DFT results

Sc₃Se₄ (#139) by r2SCAN -> enthalpy of formation -1.91 eV atom⁻¹